Task: estimate the hybrid DFT (HSE06) result for CsRbSrSe2O8 (space group R3m) (remark: doubtful: the cell and its end members may not have kept one structure).
Answer: Rb2SrSe2O8–Cs2SrSe2O8 mixing energy (R-3m endmembers as reference) 3.098 meV atom⁻¹